Calculated properties

Pb5CdS5Se [P3m1], +2% axial strain in the [0001] direction by DFT (LDA) => energy relative to the unstrained cell 1.803 meV/atom, uniaxial stress, positive in tension 1.209 GPa
ScPd5P [P4/mmm] by r2SCAN+D3(BJ) => volume 15.1 Å³ per atom
TiRh3 [Pm-3m], -1.5% axial strain in the [001] direction by DFT-PBEsol => density of states within about 0.2 eV of the Fermi level 0.907 states/eV per atom, mean Fermi velocity 4.105 10⁵ m/s, energy relative to the unstrained cell 2.567 meV/atom, uniaxial stress, positive in tension -3.993 GPa
rubidium hexafluoridobromate(V) (RbBrF6) [R-3m] by DFT-PBEsol => energy of formation -1.60 eV per atom
SrNiCl6 [R-3m] by PET-MAD-S 1.6 (machine-learned potential) => volume 24.2 Å³ per atom
HfAlC2 [P4/mmm] by DFT (LDA) (remark: without LO-TO splitting) => top optical phonon 682 cm⁻¹
Sc2TaTi3Fe6 [I4mm] by DFT-r2SCAN => volume 13.6 Å³ per atom
MgCdZnO3 [P-3m1], -3% axial strain in the [0001] direction by HSEsol => calculated band gap 2.66 eV
InGa4P3Sb2 [R3m], +3% biaxial strain in (0001), no Poisson relaxation by r2SCAN50 => calculated band gap 2.13 eV
Ti4GaB2S [P-6m2] by DFT-HSE06 => energy of formation -0.87 eV per atom
MgCd2WO6 [R3], under 2.5 GPa by DFT-r2SCAN (remark: without LO-TO splitting) => top optical phonon 832 cm⁻¹
gamma′-trinickel aluminide, biaxial ε∥ = +2.4%, (110) plane by SevenNet-l3i5 (machine-learned potential) => volume 11.6 Å³ per atom
Y2Co4AlGa3 [Amm2], in the unit cell of Y2Rh4AlGa3 by DFT-r2SCAN => lowest optical phonon at the zone centre (negative if imaginary) 71.76 cm⁻¹
BaIn2 [P63/mmc] by MACE-MPA-0 (machine-learned potential) => shear modulus (Hill average) 26.06 GPa, Young's modulus (Hill average) 60.49 GPa, elastic constant C11 64.34 GPa, elastic constant C12 22.06 GPa, elastic constant C13 13.89 GPa, elastic constant C33 45.26 GPa
SiGe [Fmmm], at 3 GPa by BEEF-vdW => lowest optical phonon at the zone centre (negative if imaginary) 110.4 cm⁻¹
Mo3Te5Se [R3] by r2SCAN+rVV10 (remark: without LO-TO splitting) => top optical phonon 306 cm⁻¹